Calculated properties

one tungsten atom on an unsupported 1T-phase PtS2 monolayer with one sulfur vacancy on the upper side was studied in HSE06+rVV10 on r2SCAN+rVV10 geometries (remark: the same calculation in r2SCAN+rVV10 missed its lab check; a lower state that displaces an atom of the sheet isn't counted), where its binding energy at the most stable site, relative to the free atom (positive = bound) equals 5.80 eV.

Within rev-vdW-DF2, the elementary step SiCl3CH2CHCH2* → CH2CHCH2* + SiCl3* on Si-terminated RhSi(011) in the MnP structure (b < a < c setting) (remark: this method missed its lab check) is found to have a forward activation barrier from the adsorbed reactant of 1.27 eV and a transition-state energy referenced to the vapour-phase reactant of 0.18 eV.

tetragonal LaCu2Sn2 (P4/nmm, no. 129) (crystal structure from r2SCAN) was studied in DFT (r2SCAN), where its ρλ along the a axis at constant λ equals 15.0 ×10⁻¹⁶ Ω m², its ρ₀λ product along c (constant mean free path approximation) equals 25.5 ×10⁻¹⁶ Ω m² and its ρλ product (constant mean free path, from the direction-averaged conductivity) equals 17.3 ×10⁻¹⁶ Ω m².

Within PBEsol ΔSCF on r2SCAN+rVV10 geometries, a C atom (bonded to 3 H and Al, and to Ni of the surface; C-Al 2.14 Å, C-surface Ni 2.15 Å) of intact adsorbed AlMe3 on clean NiSi(010) (Pnma setting, b the shortest axis) (surface coverage 0.89 nm⁻²) (remark: its lab check passed, but had no case like this; the thin slab distorts; the surface is metastable, as it has a lower form; at best metastable, as a reacted form is lower) is found to have a BE(C 1s) relative to the Fermi edge with single-line experimental calibration of 283.86 eV.